The band of the wag of GeH2 bonded to two Si (mixed with the twist of GeH2 bonded to two Si; one mode per cell) at the reacting site before the step H* + H* → H2(g) (with one atom from each of two neighbouring top atoms that aren't dimerised (SiH-H and GeH-H); each site atom also has an outer H) on H-passivated Si(001)-2×1 (2.4 nm² surface cell) was studied in r2SCAN+rVV10 (remark: not checked against measurements; this method's intensities are noisy on Si and Ge, and weak ones by twofold or more), where its absolute IR intensity A per cell (E-field perpendicular to the surface) equals 0.1 km/mol. The band of the Mo-C stretch of C bonded to Mo and O (mixed with the skeletal bend at C bonded to Mo and O; the higher in wavenumber of 2 such; one mode per cell) at the reacting site after the step Mo(CO)6 → Mo(CO)5* + CO on alpha-cristobalite SiO2 (101) surface carrying 4.9 × 10¹⁴ single silanols/cm² (1.6 nm² surface cell) was studied in DFT (PBEsol) (remark: not checked against measurements; the product may have lower forms), where its absolute IR intensity A per cell (E-field perpendicular to the surface) equals 0.1 km/mol.